DFT results

r²SCAN+rVV10 with HSE06 band edges predicts that CaSc2O4(100) on ZrSe2(0001), lattice match 2 has a VBM of CaSc2O4 relative to ZrSe2 of -0.348 eV and a CBM of CaSc2O4 relative to ZrSe2 of 4.00 eV. r²SCAN+rVV10 with HSE06 band edges predicts that Y2MoO6(100) on Cs2S(100) has a VBM of Y2MoO6 relative to Cs2S of -1.79 eV and a CBM of Y2MoO6 relative to Cs2S of -1.67 eV. r²SCAN+rVV10 with HSE06 band edges predicts that GaSe(0001) (P6_3/mmc) on MoSe2(0001) has a VBM of GaSe relative to MoSe2 of -0.113 eV and a CBM of GaSe relative to MoSe2 of 0.279 eV. r²SCAN+rVV10 with HSE06 band edges predicts that Si(110) on ZnSnP2(110) has a VBM of Si relative to ZnSnP2 of 0.0218 eV and a CBM of Si relative to ZnSnP2 of -0.580 eV.